Simulation summary

1. decomposition of the HI adsorbate to H and I adatoms on mixed Co/Si-terminated CoSi2(110): r2SCAN+rVV10//rev-vdW-DF2 (remark: not checked against measurements) ΔE_rxn (species adsorbed separately) -1.54 eV
2. bare hex-La2O3(0001), ordered monolayer of the carboxylic acid C19H38O2 (R-COOH → RCOO* + H*, R = octadecyl, H* on a surface anion), surface density 3.74 molecules per nm², 2 in each cell: BEEF-vdW on rev-vdW-DF2 geometries (remark: this kind of calculation missed its lab check; such changes were mostly too negative; includes a rearrangement of the surface) coating-induced work function change Δφ from the vacuum level shift under flat-band conditions -0.86 eV
3. amorphous In-Ga-O with In:Ga = 3:1, In atom (bonded to 6 O at 2.05 to 2.62 Å), non-defective cell, melt-quench realization 5: r2SCAN (remark: such values missed their lab check, which had only other elements; a learned potential made the glass; the sign means little, as η is near 1) ¹¹⁵In quadrupole coupling C_Q (eQV_zz/h) 284 MHz, electric field gradient asymmetry parameter 0.97
4. the gas-phase dissociative electron attachment e⁻ + MgCp(NEt2) → MgCp + NEt2⁻: r2SCAN-D4//ωB97X-D3(BJ) (remark: not checked against measurements) thermodynamic threshold energy at 0 K 2.17 eV
5. wurtzite ZnO (space group P6_3mc), copper–sodium defect pair (Cu_{Zn}–Na_{Zn}), charge 0, spin 1, about Cs symmetry, nucleus: Cu with 4 O at 1.84 to 1.93 Å, part of the defect and with the most spin: DD-PBE0 on HSE06 geometries (remark: not checked against measurements) C_Q(⁶³Cu) 51.8 MHz
6. polar Pca2₁ HfO2 with cation-site fractions of 6.25% Y and 3.12% Mo, zero stress, single Hf29Y2MoO64 SQS, single domain, axis 1 ∥ long axis, axis 3 ∥ P (fluorite reference): HSE06 (remark: not checked against measurements) piezoelectric coefficient d33 -1.8 pm/V, piezoelectric coefficient d31 -7.0 pm/V, piezoelectric coefficient d32 -1.9 pm/V, piezoelectric coefficient d15 -4.8 pm/V, piezoelectric coefficient d24 5.8 pm/V, substrate-clamped piezoelectric response d33,f along c -3.96 pm/V
7. wurtzite GaN, beryllium–vacancy defect pair (Be_{Ga}–V_{N}), charge 0, C3v symmetry, local vibrational mode: the 3rd highest of 3, in a phonon gap: r2SCAN (remark: its lab check passed, but had no case like this) harmonic frequency 446 cm⁻¹
8. PH2 adsorbed on Al/Cu-terminated θ-CuAl2(101): rev-vdW-DF2 Bader charge on the adsorbate (net) -0.55 e, work function change upon adsorption at one adsorbate per 1.41 nm² -0.22 eV, wavenumber of the stiffest harmonic adsorbate mode 2353 cm⁻¹
9. Zn2SnO4 (P4122) with 12.5% of the Zn sites occupied by Ta (3.1×10²¹ cm⁻³), neutral impurity under periodic boundary conditions, site surrounded by 6 O, site-symmetry group 1, cell held at the undoped r2SCAN lattice, without spin-orbit coupling: HSE06 on r2SCAN geometries (remark: not checked against measurements) theoretical average energy of the next-to-lowest minority-spin dopant-induced band in the gap, from the valence band edge 2.50 eV, theoretical band bottom of the second-lowest minority spin impurity band in the band gap above the valence band maximum 1.73 eV, theoretical upper edge of the second-lowest minority-channel impurity band within the gap, above the valence-band edge 2.75 eV, fractional occupancy of the second-lowest impurity band in the band gap, minority spin 100 %, Ta weight of the second-lowest minority-spin in-gap impurity band 6 %, fraction of the second-lowest minority-spin in-gap impurity band localized on the neighbors of Ta 38 %
10. initially unpassivated molybdenum (211) surface with sulfur adsorbed to an areal density of 8.3 atoms/nm², removal of one surface atom as Mo(g), 0.97 nm² supercell: RPBE//r2SCAN+rVV10 (remark: not checked against measurements; a rebuilt layer, which a real surface needn't reach; an upper bound; r2SCAN+rVV10's magnetism here may be an artefact) energy of removal at the most favourable site found, using surface ligands where any are needed 6.00 eV
11. plasma-free ALD of NiAl on Al/Ni-terminated NiAl(110) using NiCl2(TMEDA) followed by AlCl3 and then H2, doses: 10 Pa for 2 s then 100 Pa for 10 s then 100 Pa for 10 s, with 5 s purges, tmeda: tetramethylethylenediamine: a mean-field microkinetic model on rev-vdW-DF2 (worse than guessing on published processes) (remark: this model missed its lab check; the model has no sink for the precursor's carbon, so any that stays limits growth; no growth of NiAl, with solid C favoured; that may be false, as this functional puts deposition too far uphill; not yet steady) net number of Al atoms deposited per unit area per cycle at 200 °C 0.0052 atoms/nm², net number of Ni atoms deposited per unit area per cycle at 200 °C 0.11 atoms/nm²
12. bare (110)-oriented rutile SnO2 surface, etch step *OH + *OH → *O + H2O(g) (H2O forming from OH and a neighbouring OH; once the site has reacted with 2 HCl), cell area 1.29 nm²: r2SCAN+rVV10 (remark: not checked against measurements; a better way to the gas may need less; sensitive to the slab's thickness; the initial surface may have a lower form) overall E_a (max. rise from any state to a later one, incl. desorption) 3.67 eV
13. initially bare W(100), after adsorbing 30.0 F per nm², 0.80 nm² cell: r2SCAN+rVV10 (remark: a rebuilt layer, which a real surface needn't reach; r2SCAN+rVV10's magnetism here may be an artefact) broken back-bond count per simulation cell 11
14. β-Ga2O3 (space group C2/m), Be on Ga's site next to Ca on Ga's site, charge 0, on the Ga site with 4 O at 1.84 to 1.87 Å and the Ga site with 6 O at 1.94 to 2.08 Å, atom: Ca with 6 O at 2.15 to 2.43 Å, part of the defect: HSE06 ΔSCF on r2SCAN geometries (remark: such values missed their lab check, which had only other elements) ΔE_B(Ca 2p) relative to Ca_Ga (q = -1) 1.11 eV
15. an O vacancy with added NH near the interface of amorphous ZrO2 on amorphous Al2O3, 0.1 Å into the amorphous Al2O3 from interface 1: TASK (remark: one site in one model; one charge is only metastable; the same calculation in HSE06 missed its lab check) thermodynamic transition level ε(+1/0) relative to the valence band maximum of amorphous ZrO2 -0.01 eV
16. H-Ge(111) surface with each top Ge atom singly terminated, etch step (*Ge)GeH(OH)2 + HF(g) → *GeH + GeHF(OH)2(g) (HF breaking the last Ge-Ge back bond), cell area 1.25 nm²: r2SCAN+rVV10 ZPE correction to the activation energy from the adsorbed state -0.15 eV, change in zero-point energy from the separated reactants to the transition state -0.05 eV, ZPE correction to the reactant adsorption energy 0.1 eV, ZPE(separated products) − ZPE(separated reactants) -0.01 eV
17. cubic Sc2O3 (space group Ia-3), indium in an interstitial position (In_{i}), most stable configuration on the diffusion path: PBEsol (remark: a rival form or path lies close; not checked against measurements) relaxation volume for q = +3, E_F at the VBM 15.2 Å³, defect relaxation volume in charge state +3 at E_F = E_CBM 18.1 Å³
18. amorphous In-Ga-O with In:Ga = 1:2, O atom (bonded to 1 In and 2 Ga at 1.83 to 2.14 Å), non-defective cell, melt-quench realization 3: r2SCAN (remark: such values missed their lab check; a learned potential made the glass) ¹⁷O NMR quadrupolar coupling parameter C_Q 4.89 MHz, electric field gradient asymmetry parameter 0.14
19. gaseous PFCl, name: chlorofluorophosphorus: G0W0@ωB97X-D3(BJ)//ωB97X-D3(BJ) (remark: not checked against measurements) binding energy of occupied level 13, counted from the highest, with levels of like energy grouped 21.1 eV, binding energy of occupied level 14, counted from the highest, with levels of like energy grouped 26.4 eV, binding energy of occupied level 15, counted from the highest, with levels of like energy grouped 38.3 eV
20. Ni2Si (space group Pnma), diffusion of interstitial tantalum, lattice constants ordered as b < a < c: r2SCAN Q_Bader(Ta), lowest-energy state 1.31 e, magnetic moment of the tantalum atom in the minimum-energy configuration 0 μ_B, ground-state relaxation volume 27.2 Å³, shortest Ta-Si distance in the lowest-energy state 2.53 Å, shortest Ta-Ni distance in the lowest-energy state 2.61 Å
21. Si-Si bond cleavage in SiF3-SiH2SiH3 (a cluster model of silicon) by F⁻ in aqueous solution, 3 extra explicit H2O, [etchant] = 1 M, associative pathway: ωB97M-V/SMD//B3LYP-D4 (remark: this method missed its lab check; the change with temperature is unreliable) Gibbs energy of activation at 80 °C taken as the largest increase from the reactants or any preceding minimum 70.5 kJ mol⁻¹, log₁₀(k_TST/s⁻¹) per bond (80 °C, [etchant] = 1 M) 2.4
22. indium-doped ZrO2, antipolar orthorhombic phase (Pbca), 6.25% of cation sites doped, 1.56% of oxygen sites vacant as compensation, lattice-matched to the polar phase's (111) plane under +2% biaxial strain, own minimum-energy orientation, cation disorder from a single Zr30In2O63 SQS: r2SCAN (remark: not checked against measurements) shortest axis of the pseudocubic unit cell 5.103 Å, intermediate pseudocubic lattice constant 5.163 Å, longest pseudocubic axis 5.309 Å
23. H_i defect in amorphous In-Ga-Mg oxide, cation ratio In:Ga:Mg = 1:1:1, realization no. 2 of the 154-atom cell, electron chemical potential at the CBM, atomic reference ½H2: HISS (remark: a learned potential made the glass; the activation energy is too high, to judge by measurements on In-Ga-Zn oxides) sum of the lowest formation energy and the long-range migration barrier, charge +1 1.01 eV
24. the gas-phase protolysis Ta(CH3)3Cl2 + PH3 → Ta(CH3)2(PH2)Cl2 + CH4: ωB97M-V//ωB97X-D3(BJ) (remark: this method missed its lab check on transition metals' reaction enthalpies) enthalpy change of the reaction at 298 K -40.2 kJ mol⁻¹, ΔG_r at 1 bar and 100 °C -40.9 kJ mol⁻¹, ΔG_r at 1 bar and 200 °C -41.2 kJ mol⁻¹, ΔG_r at 1 bar and 300 °C -41.4 kJ mol⁻¹, ΔG_r at 1 bar and 400 °C -41.6 kJ mol⁻¹
25. 6-atom Nb cluster on CH3-terminated Si(111), with one CH3 per top-layer Si atom, minimum-energy configuration found, non-reacted with the surface: r2SCAN+rVV10 (remark: this method missed its lab check; an atom lies within the surface; may include a change of the surface itself; includes the cost of raising sunken adatoms to the surface; rests on an intact structure that is metastable against reacting with the surface) −E_form per atom of the adsorbed cluster, relative to isolated adatoms (positive = stable) 1.05 eV, dissociation energy for loss of one atom as an isolated adatom 2.28 eV
26. hydroxylated monoclinic HfO2(001), with 7.6 bridging OH per nm², reaction O-H* + (O)2Zr(NMe2)2* → (O)3Zr(NMe2)* + HNMe2 (later ligand exchange; following O-H* + Zr(NMe2)4 → O-Zr(NMe2)3* + HNMe2 and then O-H* + O-Zr(NMe2)3* → (O)2Zr(NMe2)2* + HNMe2; the grafted Zr is bonded to three O of the surface), 1.06 nm² cell: r2SCAN+rVV10 (remark: charges from the smooth valence density) effective Bader charge at the TS geometry of the Hf atom taking part in the reaction 2.61 e, effective Bader charge at the TS geometry of the O atom taking part in the reaction -1.33 e, effective Bader charge at the TS geometry of the H atom taking part in the reaction 0.60 e, effective Bader charge at the TS geometry of the Zr atom taking part in the reaction 2.54 e, effective Bader charge at the TS geometry of the N atom taking part in the reaction -1.29 e
27. alpha-cristobalite SiO2 (101) surface carrying 4.9 × 10¹⁴ single silanols/cm², band of the Si-O stretch of OH bonded to Si (mixed with the bend of OH bonded to Si; motion of the slab's own bonds; the lower in wavenumber of 2 such; 3 modes per cell) at the reacting site before the step Sn-O-H* + HfCl4 → Sn-O-HfCl3* + HCl (earlier: SnCl4 binds at O-H and loses Cl as HCl, then H2O replaces the grafted group's Cl with OH, releasing HCl (three times)), 1.6 nm² surface cell: r2SCAN+rVV10 (remark: not checked against measurements) absolute IR intensity A per cell (E-field perpendicular to the surface) 330 km/mol
28. beta-Si3N4 (space group P6_3/m), aluminum–magnesium defect pair (Al_{Si}–Mg_{Si}), charge 0, spin 1/2, about C1 symmetry, nucleus: N with 2 Si at 1.65 to 1.66 Å and 1 Mg at 1.91 Å, 3.11 Å from the atom with the most spin: HSE06 l = 1 component of the spin population in the atom's PAW sphere 0.026 electrons
29. the reaction Ru(tmm)(CO)3* → Ru(CO)3* + tmm* on Al-terminated RuAl(100) precovered with 6.2 CH3 per nm², 1.61 nm² cell, tmm: trimethylenemethane: harmonic transition-state theory on optB88-vdW//rev-vdW-DF2 (remark: the same calculation in rev-vdW-DF2 missed its lab check on clean surfaces' barriers; a lower path may have been missed; DFT didn't follow the whole path; the saddle is mainly another motion than the bond's breaking; may be too fast, as any rise to the separated fragments isn't counted) decadic logarithm of the forward rate coefficient in s⁻¹ at 200 °C -3.9, decadic logarithm of the forward rate coefficient in s⁻¹ at 300 °C -1.2, decadic logarithm of the forward rate coefficient in s⁻¹ at 400 °C 0.6, base-10 logarithm of the reaction probability per incident gas molecule at 300 °C, if not blocked by the layer -12.2
30. bare (111)-oriented Rh, band of the Si-H stretch of SiH bonded to three Rh (one mode per cell) at the reacting site after the step SiH2Cl* → SiH2* + Cl* (earlier: SiH2Cl2 dissociates at its bond to Cl), 1.0 nm² surface cell: rev-vdW-DF2 (remark: not checked against measurements; the product may have lower forms) absolute IR intensity A per cell (E-field perpendicular to the surface) 29 km/mol
31. amorphous Ga-Zn-O with Ga:Zn = 5:1, Zn atom (bonded to 4 O; to 5 O without the defect; 2.11 Å from the defect) at an O vacancy (charge +2; the missing O was bonded to 2 Ga and 1 Zn; nearest metals Zn at 2.1 Å, Ga at 2.4 Å, Ga at 2.6 Å, Ga at 2.9 Å and Ga at 3.2 Å): r2SCAN (remark: not checked against measurements; a learned potential made the glass; without the cell's charged background, about 0.2 eV higher per unit of positive charge; with the core hole its sign may differ) Zn 1s binding energy shift without final-state effects, relative to the Zn average in the defect-free film 0.56 eV, Zn 1s binding energy shift without final-state effects, relative to the same atom in the absence of the defect 0.62 eV
32. amorphous In-Ga oxide (In:Ga = 2:1), In atom (bonded to 6 O at 2.08 to 2.36 Å) (the higher in coupling of 2 such), defect-free, quenched sample 4: HSE06 on r2SCAN geometries (remark: such values missed their lab check, which had only other elements; a learned potential made the glass; the sign means little, as η is near 1) ¹¹⁵In quadrupole coupling C_Q (eQV_zz/h) 137 MHz